{"compound": "ferroelectric o-phase (Pca21) Hf0.5Zr0.5O2 (111) layer between two grounded Ru (0001) contacts", "system": "6 cation planes thick, ordered alloy, hcp Ru strained to fit the film, abrupt single-domain model, polarization counted from cubic fluorite, with 1 O removed for each outermost cation at its top interface, polarized away from the top interface", "method": "PBEsol on r2SCAN+rVV10 geometries", "remark": "the same calculation in HSE06 missed its lab check", "electron barrier Φe at the interface with negative bound polarization charge [eV]": 1.32, "electron barrier Φe at the interface with positive bound polarization charge [eV]": 1.69, "φBp at the interface where P points from the electrode into the film [eV]": 2.69, "hole Schottky barrier height with polarization pointing toward the interface [eV]": 2.33}
{"compound": "tetragonal P4mm PbTiO3(001) ferroelectric capacitor with Al(001) electrodes under short-circuit boundary conditions", "system": "17 cation planes thick, ending in TiO2, fcc Al strained to fit the film, abrupt single-domain model", "method": "PBEsol on r2SCAN+rVV10 geometries", "remark": "the same calculation in HSE06 missed its lab check; sensitive to the k-mesh; carriers spilled into the film in r2SCAN+rVV10, so barriers and fields reflect a pinned band edge, not the interface", "electron barrier Φe at the interface with negative bound polarization charge [eV]": -0.09, "electron barrier Φe at the interface with positive bound polarization charge [eV]": -0.27, "φBp at the interface where P points from the electrode into the film [eV]": 1.72, "hole Schottky barrier height with polarization pointing toward the interface [eV]": 1.90}
{"compound": "wurtzite-type Al0.75Sc0.25N(0001) capacitor with Zr-terminated ZrN(111) electrodes at zero bias", "system": "ferroelectric: 8 cation layers, single domain, ordering: zigzag minority-cation chains, electrodes: rock-salt ZrN strained to the ferroelectric, interfaces: abrupt", "method": "PBEsol with a finer k-mesh on r2SCAN+rVV10 geometries", "remark": "the same calculation in HSE06 missed its lab check; a band edge is near the Fermi level in r2SCAN+rVV10, so carriers may spill into the film", "electron barrier Φe at the interface with negative bound polarization charge [eV]": 0.17, "electron barrier Φe at the interface with positive bound polarization charge [eV]": 1.24, "φBp at the interface where P points from the electrode into the film [eV]": 3.52, "hole Schottky barrier height with polarization pointing toward the interface [eV]": 2.46}
{"compound": "shorted MIM capacitor with a wurtzite Al0.67Sc0.33N(0001) dielectric and Al(111) electrodes", "system": "8 cation layers, ordered zigzag chains of the minority cation, mismatch taken up by straining the fcc Al, abrupt interfaces, no domain walls", "method": "TASK on r2SCAN+rVV10 geometries", "remark": "the same calculation in HSE06 missed its lab check; an electrode reconstructed", "electron barrier Φe at the interface with negative bound polarization charge [eV]": 1.29, "electron barrier Φe at the interface with positive bound polarization charge [eV]": 1.49, "φBp at the interface where P points from the electrode into the film [eV]": 2.71, "hole Schottky barrier height with polarization pointing toward the interface [eV]": 2.51}
{"compound": "ferroelectric orthorhombic (Pca2_1) Hf0.5Zr0.5O2(001) sandwiched between RhAl(110) electrodes under short-circuit conditions", "system": "idealized single-domain stack with sharp interfaces, ordered alloy film of 8 cation planes, its in-plane lattice imposed on RhAl (CsCl prototype), polarization taken as the change from cubic fluorite", "method": "LDA on r2SCAN+rVV10 geometries", "remark": "the same calculation in HSE06 missed its lab check", "electron barrier Φe at the interface with negative bound polarization charge [eV]": 1.30, "electron barrier Φe at the interface with positive bound polarization charge [eV]": 1.68, "φBp at the interface where P points from the electrode into the film [eV]": 2.70, "hole Schottky barrier height with polarization pointing toward the interface [eV]": 2.32}
{"compound": "metal–ferroelectric–metal stack (P4mm BaTiO3 (001) film, RhAl (001) electrodes with Rh termination, short-circuited)", "system": "tFE = 17 cation layers, BaO-terminated, RhAl (CsCl type) strained to the FE lattice, sharp interfaces, single domain", "method": "LDA on r2SCAN+rVV10 geometries", "remark": "the same calculation in HSE06 missed its lab check; the electrode is strained by up to 5.7%; a band edge may be pinned at the Fermi level", "electron barrier Φe at the interface with negative bound polarization charge [eV]": 0.28, "electron barrier Φe at the interface with positive bound polarization charge [eV]": 0.33, "φBp at the interface where P points from the electrode into the film [eV]": 1.50, "hole Schottky barrier height with polarization pointing toward the interface [eV]": 1.45}
{"compound": "a shorted capacitor of tetragonal (P4mm) KNbO3 (001) between Pd(001) electrodes", "system": "17 cation planes thick, ending in KO, fcc Pd strained to fit the film, abrupt single-domain model", "method": "HSE06 band edges on the r2SCAN+rVV10 line-up", "remark": "this method missed its lab check", "electron barrier Φe at the interface with negative bound polarization charge [eV]": 1.78, "electron barrier Φe at the interface with positive bound polarization charge [eV]": 0.99, "φBp at the interface where P points from the electrode into the film [eV]": 1.13, "hole Schottky barrier height with polarization pointing toward the interface [eV]": 1.92}
{"compound": "ferroelectric o-phase (Pca21) Hf0.5Zr0.5O2 (001) layer between two grounded W (110) contacts", "system": "8-cation-plane ordered alloy film, W (bcc) strained to match, abrupt contacts, up-polarized single-domain state, P vs. cubic fluorite, top contact with 1/2 added N per terminal cation", "method": "r2SCAN+rVV10", "remark": "the same calculation in HSE06 missed its lab check", "electron barrier Φe at the interface with negative bound polarization charge [eV]": 1.62, "electron barrier Φe at the interface with positive bound polarization charge [eV]": 1.85, "φBp at the interface where P points from the electrode into the film [eV]": 3.00, "hole Schottky barrier height with polarization pointing toward the interface [eV]": 2.76}
{"compound": "metal–ferroelectric–metal stack (P4mm BaTiO3 (001) film, RuO2 (110) electrodes with O termination, short-circuited)", "system": "11 cation planes thick, ending in TiO2, rutile RuO2 strained to fit the film, abrupt single-domain model", "method": "RPBE on r2SCAN+rVV10 geometries", "remark": "the same calculation in HSE06 missed its lab check; sensitive to spin", "electron barrier Φe at the interface with negative bound polarization charge [eV]": 0.84, "electron barrier Φe at the interface with positive bound polarization charge [eV]": 0.80, "φBp at the interface where P points from the electrode into the film [eV]": 1.03, "hole Schottky barrier height with polarization pointing toward the interface [eV]": 1.07}
{"compound": "a shorted capacitor of wurtzite AlN (0001) between Ti-ended TiN(111) electrodes", "system": "12 cation planes thick, rock-salt TiN strained to fit the film, abrupt single-domain model", "method": "spin-polarized r2SCAN+rVV10 on geometries relaxed without spin", "remark": "the same calculation in HSE06 missed its lab check; sensitive to spin", "electron barrier Φe at the interface with negative bound polarization charge [eV]": 2.31, "electron barrier Φe at the interface with positive bound polarization charge [eV]": 2.52, "φBp at the interface where P points from the electrode into the film [eV]": 2.62, "hole Schottky barrier height with polarization pointing toward the interface [eV]": 2.42}
{"compound": "ferroelectric o-phase (Pca21) Hf0.5Zr0.5O2 (001) layer between two grounded Mo (110) contacts", "system": "8 cation planes thick, ordered alloy, bcc Mo strained to fit the film, abrupt single-domain model, polarization counted from cubic fluorite, with Ti in place of all the outermost cations at its top interface, polarized away from the top interface", "method": "HSE06 band edges on the r2SCAN+rVV10 line-up", "remark": "this method missed its lab check", "electron barrier Φe at the interface with negative bound polarization charge [eV]": 1.69, "electron barrier Φe at the interface with positive bound polarization charge [eV]": 1.93, "φBp at the interface where P points from the electrode into the film [eV]": 4.08, "hole Schottky barrier height with polarization pointing toward the interface [eV]": 3.84}
{"compound": "ferroelectric o-phase (Pca21) Hf0.5Zr0.5O2 (001) layer between two grounded Al (111) contacts", "system": "idealized single-domain stack with sharp interfaces, ordered alloy film of 8 cation planes, its in-plane lattice imposed on cubic close-packed Al, polarization taken as the change from cubic fluorite", "method": "r2SCAN+rVV10", "remark": "the same calculation in HSE06 missed its lab check; the electrode is strained by up to 6.9%", "electron barrier Φe at the interface with negative bound polarization charge [eV]": 1.48, "electron barrier Φe at the interface with positive bound polarization charge [eV]": 1.50, "φBp at the interface where P points from the electrode into the film [eV]": 3.11, "hole Schottky barrier height with polarization pointing toward the interface [eV]": 3.09}